Computed values

tetragonal Hf₂ZnIn [P4/mmm]
functional: LDA
remark: doubtful
mean Fermi speed: 3.079 10⁵ m/s

trigonal Mg₂VI₆ [P3̄1m], neutral interstitial F atom, 27-atom cell, from the pure elements
functional: r²SCAN+D3(BJ)
energy of formation: -2.10 eV